First-principles data

An interstitial argon atom in cubic Al3InAs4 [P-43m] (ordered phase of the alloy) was studied in hybrid DFT (HSE06), where its nearest-neighbour Ar–Al distance, charge state +2 equals 2.57 angstrom and its nearest-neighbour Ar–Al distance, charge state 0 equals 2.64 angstrom.